[LAK + Landauer transport] O-doped Σ5 (001) twist grain boundary of bcc Mo, interstitial, 2.01 solute atoms per nm² (remark: the same calculation in r2SCAN missed its lab check on pure metals' clean boundaries; may not be converged): solute-induced increase in specific grain boundary resistance = 0.32 fΩ m², area-normalized resistance = 1.51 fΩ m², electron reflection coefficient R (mean) = 64.4 %, specific Landauer conductance (per unit area) = 0.4257 ×10¹⁵ S/m²